Q: What does PBEsol ΔSCF on r2SCAN+rVV10 geometries give for a Cl atom (bonded to Mo, and to 3 Mo of the surface) of intact adsorbed MoO2Cl2 on bare Mo(110) slab (θ = 0.89 nm⁻²) (remark: its lab check passed, but had no case like this; partly dissociated, with a bond stretched by over 18%; at best metastable, as a reacted form is lower)?
A: The E<sub>B</sub>(Cl 2p3/2) (E<sub>F</sub> = 0, calibrated to one experimental line) is 199.56 eV.

Q: What does r2SCAN+rVV10 give for the etch step *RuO3 + *Cl → RuO3Cl(g) (the Ru is an adatom, and takes Cl from the terrace) on (0001) surface of ruthenium carrying 6.0 Cl per nm² on the terrace (surface area of 1.01 nm² per cell) (remark: the open-shell product is less sure)?
A: The ZPE(separated products) − ZPE(reactants) is -0.04 eV.